DFT results

Hf2AlC MAX phase (P6_3/mmc) by rev-vdW-DF2 → density of states within about 0.2 eV of the Fermi level 0.286 states/eV per atom
cobalt monosilicide (P6_3/mmc) by DFT (PBE) → density of states within about 0.2 eV of the Fermi level 0.893 states/eV per atom, energy relative to the P213 structure 675.7 meV/atom
MoNbS2Se2 (P-6m2), on the lattice of MoReS2Se2 by rSCAN → density of states within about 0.2 eV of the Fermi level 0.620 states/eV per atom
indium (I4_1/amd) by DFT (PBE) → density of states within about 0.2 eV of the Fermi level 0.570 states/eV per atom
ZrRuC (P-62m) by DFT (PBE) → density of states within about 0.2 eV of the Fermi level 0.502 states/eV per atom
SnSi2CGe2 (P3m1) by PW91 → density of states within about 0.2 eV of the Fermi level 0.276 states/eV per atom
Sc2MgTl (Fm-3m), on the lattice of Li2MgTl by DFT (PBE) → density of states within about 0.2 eV of the Fermi level 0.949 states/eV per atom, mean Fermi velocity 1.791 10⁵ m/s
PdNiSi2 (Pmn21), -0.5% biaxial strain in the (100) plane by PW91 → density of states within about 0.2 eV of the Fermi level 0.259 states/eV per atom
Mg4Ni3 (C2/m) by DFT (PBEsol) → density of states within about 0.2 eV of the Fermi level 0.616 states/eV per atom
CSi7 (P-4m2) by DFT (PBEsol) → density of states within about 0.2 eV of the Fermi level 0.056 states/eV per atom, shear modulus (Hill average) 65.84 GPa, Young's modulus (Hill average) 164.2 GPa, elastic constant C11 192.4 GPa, elastic constant C12 56.05 GPa, elastic constant C13 73.00 GPa
Nb2WMo (P2/m), -3.6% biaxial strain in the (100) plane, other dimensions held by DFT-LDA → density of states within about 0.2 eV of the Fermi level 0.549 states/eV per atom, mean Fermi velocity 7.230 10⁵ m/s, energy relative to the unstrained cell 79.60 meV/atom, mean in-plane stress, positive in tension -23.74 GPa
TaAg3 (Pm-3m), +3% uniaxial strain along [111], other dimensions held by AM05 → density of states within about 0.2 eV of the Fermi level 1.835 states/eV per atom, uniaxial stress, positive in tension 6.106 GPa
CuCoAl2 (P4/mmm) by WC → density of states within about 0.2 eV of the Fermi level 0.465 states/eV per atom, mean Fermi velocity 4.523 10⁵ m/s
CoPd2NiGe4 (Pm), -1.5% uniaxial strain along [001] by LAK → density of states within about 0.2 eV of the Fermi level 0.280 states/eV per atom
CoNiB2 (Amm2), +3% biaxial strain in the (001) plane, other dimensions held by BLYP → density of states within about 0.2 eV of the Fermi level 0.551 states/eV per atom, mean Fermi velocity 3.135 10⁵ m/s
FeNiBP (Pm), at 8 GPa by DFT (PBEsol) → density of states within about 0.2 eV of the Fermi level 0.548 states/eV per atom